First-principles data

## fluorinated rutile SnO₂(110) surface with F coverage of 9.3 nm⁻², reaction SnCl* + F* + SiCl4(g) → SnCl2* + SiFCl3(g) at a top Sn atom (originally bonded to 5 O and 1 F), 1.29 nm² supercell
HSE06-D3(BJ)//r2SCAN+rVV10 results
remark: not checked against measurements; a state may be metastable; sensitive to the slab's thickness
ΔE_rxn for the ligand-uptake step: 1.91 eV

## gas-phase reaction Al(dmap)(CH3)2 → Al(CH3N(CH3)CH2CH(CH2)O)(CH3) + CH4, dmap: 1-dimethylamino-2-propoxide
ωB97M(2)//PBE0-D3(BJ) results
remark: not checked against measurements
ΔH_298K of reaction: 113.5 kJ mol⁻¹

## wurtzite GaN (P63mc), interstitial O, charge -2, no free-carrier scattering, 1e20 defects/cm³
PBEsol (partly with r2SCAN force constants) + T-matrix and Boltzmann transport results
remark: the same calculation in r2SCAN missed its lab check on dopants that give free carriers; the defect's scattering is probably a little low
mean phonon-defect scattering rate at 1 THz (force-constant perturbation only): 0.29 ns⁻¹
mean phonon-defect scattering rate at 1.5 THz (force-constant perturbation only): 1.5 ns⁻¹
mean phonon-defect scattering rate at 2 THz (force-constant perturbation only): 5.5 ns⁻¹
mean phonon-defect scattering rate at 3 THz (force-constant perturbation only): 52 ns⁻¹
mean phonon-defect scattering rate at 4 THz (force-constant perturbation only): 83 ns⁻¹
mean phonon-defect scattering rate at 6 THz (force-constant perturbation only): 73 ns⁻¹

## monoclinic P21/c ZrO₂ doped with 6.25% Ge on the cation sites, -3% biaxial strain relative to the polar phase's (001) plane, lowest-energy orientation for this phase, one Zr₃₀Ge₂O₆₄ SQS cell
r2SCAN+rVV10 results
monoclinic angle: 97.2 degrees
cell volume per cation: 33.78 Å^3
half the trace of the in-plane stress tensor (tensile positive): -10.5 GPa

## Ruddlesden-Popper Sr2TiO4 with 2 La for Sr and 2 Na for Sr in 4 formula units, lowest arrangement found, stress-free, space group Cmm2, the ideal Ruddlesden-Popper cell's axes a ≤ b
GGA-PBEsol results
remark: the same calculation in PBEsol on the r2SCAN+rVV10 structure missed its lab check
optical dielectric constant along the a axis: 5.07
high-frequency dielectric constant along b: 5.08
clamped-ion dielectric constant in the c direction: 4.62

## TaIrSi (Pnma), r2SCAN structure, axes b < a < c
HSE results
⟨v_F⟩: 4.28 ×10⁵ m/s

## InGaZnO₄ (P2/m, no. 10), Zn-on-Ga antisite defect (Zn_Ga), Ga and Zn ordered in rows, charge 0, spin 1/2, about Cs symmetry, nucleus: O with 1 Zn at 2.00 Å and 3 In at 2.16 to 2.17 Å, 2.89 Å from the atom with the most spin, mean of 2 alike
HSE results
¹⁷O A-tensor eigenvalue of smallest magnitude: 1.90 MHz
¹⁷O principal hyperfine coupling constant (middle by magnitude): 2.07 MHz
principal component of A(¹⁷O) with the largest absolute value: -12.7 MHz
core-polarization contribution to the ¹⁷O isotropic hyperfine coupling constant: 3.96 MHz

## Ir thermal ALD on Ir(111) with Ir(C₂H₄)₂(acac) as precursor and H₂ as co-reactant, doses: 10 Pa for 2 s then 100 Pa for 10 s, with 5 s purges, acac: acetylacetonate
a mean-field microkinetic model on optB88-vdW//rev-vdW-DF2 (worse than guessing on published processes) results
remark: this model missed its lab check; the model has no sink for the precursor's carbon, so any that stays limits growth; self-limited growth, with solid C favoured
net Ir growth per cycle at 200 °C: 2.0 atoms/nm²
net Ir growth per cycle at 300 °C: 2.3 atoms/nm²

## pristine monoclinic HfO₂(001), etch step *HfBr + HBr(g) → *HfBr-Br + H (on 1 O) (HBr splitting its H-Br bond; once the site has reacted with 1 HBr), 1.06 nm² supercell
HSE06-D3(BJ)//r2SCAN+rVV10 results
remark: not checked against measurements; the surface is metastable, as it has a lower form
adsorption energy of the reactant in the initial state, negative when bound: -0.57 eV
product energy with respect to the separated reactants: -1.33 eV

## trisilylamine adsorbed on bare cubic TaN(100), distorted, 0.65 intact molecules per nm²
r2SCAN+rVV10 results
remark: the thin slab distorts; the surface is metastable, as it has a lower form; at best metastable, as a reacted form is lower in r2SCAN+rVV10; a bond of the surface opens
E_def(surface): 0.62 eV
adsorbate contribution to the deformation energy: 4.60 eV
interaction energy of the deformed adsorbate and surface: -8.01 eV
nonlocal vdW term of the adsorption energy: -0.72 eV

## As₂Se₃ (C2/m, no. 12), interstitial Ti atom (Tiᵢ)
HSE results
remark: a lower state may be missing; the guest may have taken a host atom's site; less sure for a partly filled d or f shell; this method missed its lab check
triple donor level (+3/+2) above E_v: 0.60 eV
triple donor level (+3/+2) below E_c: 0.42 eV

## dissociation step *CH₃NH → *CH₃ + *NH on the (110) facet of CoAl terminated by both Al and Co
r2SCAN+rVV10//rev-vdW-DF2 results
remark: not checked against measurements; the slab's lower magnetic state isn't used
ΔE_rxn (species adsorbed separately): -0.80 eV